Simulation summary

Formula; Symmetry; System; Functional; Remark; Result
tetragonal Ti4Nb4Zn (100); I4/mmm, tetragonal; t_film = 4.7 Å; DFT-HSE06; doubtful: it includes the strain energy of another functional's geometry; surface energy 2.11 J/m²
monoclinic Bi3SbTe6 (010); P21/m, monoclinic; t_film = 6.5 Å; DFT-HSE06; doubtful: the run may have ended in a false, metastable or unconverged electronic or spin state; work function 4.16 eV
hexagonal Ni6InSn; P-6m2, hexagonal; -; DFT-r2SCAN; -; volume 12.6 Å³ per atom
orthorhombic Sn2Se3Te; Pmn21, orthorhombic; two-dimensional crystal, 1 layer thick; HSE06+D3(BJ); -; theoretical band gap 0.56 eV